Computed values

1. HfSHBr (R3m): DFT-PBEsol calculated band gap 2.2 eV
2. PdAg3 (Pmmn): r2SCAN+SOC volume 17 Å³ per atom
3. monoclinic ordered CdSe0.25Te0.75 (Pc, no. 7), bismuth incorporated on the tellurium sublattice (site 2 of 3), 1 out of 12: r2SCAN+rVV10 substitution energy 2.0 eV
4. hexagonal ordered ScTe0.5Se0.5 (P6_3/mmc, no. 194): SCAN+rVV10 density of states within about 0.4 eV of the Fermi level 0.458 states/eV per atom
5. orthorhombic GaAl2As3 (Pmn2_1, no. 31): MS2 calculated band gap 1.6 eV
6. monoclinic SrBi2O4 (C2/m, no. 12), palladium incorporated on the bismuth sublattice (site 2 of 2), 1 out of 8: rVV10 substitution energy 2.6 eV
7. tetragonal Mg3Pt12Bi (P4/mmm, no. 123): DFT-r2SCAN density of states within about 0.4 eV of the Fermi level 0.640 states/eV per atom
8. hexagonal SrCuGe (P-6m2, no. 187), lithium incorporated on the copper sublattice, 1 out of 8: r2SCAN+rVV10 density of states within about 0.4 eV of the Fermi level 0.539 states/eV per atom